Calculated properties

1. CaP4 in P21/c: PET-OMAD-S (machine-learned potential) lowest zone-center optical phonon frequency (negative if imaginary) 77.13 1/cm
2. CsSnFBr2 in P21/m, at 3 GPa: HSE06 lowest zone-center optical phonon frequency (negative if imaginary) 38.05 1/cm
3. In4BiSb3 in P-43m, +2.4% uniaxial strain along [001]: optB88-vdW lowest zone-center optical phonon frequency (negative if imaginary) 22.19 1/cm
4. ZrZn2Ga in Fm-3m: PET-OMat-S (machine-learned potential) lowest zone-center optical phonon frequency (negative if imaginary) 116.7 1/cm
5. iron trialuminide (FeAl3) in P42/mnm: MACE-MPA-0 (machine-learned potential) lowest zone-center optical phonon frequency (negative if imaginary) 90.20 1/cm
6. tellurium (Te) in P3121: LDA (remark: doubtful: it relaxed to a cell whose proportions differ from the given one's by over 8%) lowest zone-center optical phonon frequency (negative if imaginary) 81.65 1/cm
7. YLaPdCu in F-43m: HSE06 lowest zone-center optical phonon frequency (negative if imaginary) 49.81 1/cm
8. Pb4Ge3Sn in P3m1: r2SCAN lowest zone-center optical phonon frequency (negative if imaginary) 14.58 1/cm